Simulation summary

formula, space group, system, functional, theoretical E_gap [eV], lab value
wurtzite zinc selenide, "P63mc, hexagonal", -, HSE, 2.56, band gap = 2.83 eV (wurtzite)
KBiSn2O6, "Fm-3m, cubic", -, HSEsol, 2.43, -
Sc3GaO6, "R3, rhombohedral", on the lattice of In3GaO6, r²SCAN, 4.38, -
PtSeTe, P3m1, -, r2SCAN+D3(BJ), 0.00, -
InGa3Se3S, "P3m1, trigonal", +2.25% biaxial strain in the (0001) plane, LDA, 0.17, -
Hf2SnGeO8, "Immm, orthorhombic", at 10 GPa, GGA-PBE, 2.31, -
Rb2LiMnF6, "Fm-3m, cubic", -, GGA-PBEsol, 0.00, -
Nb2W2Mo, "Cm, monoclinic", -, LDA, 0.00, -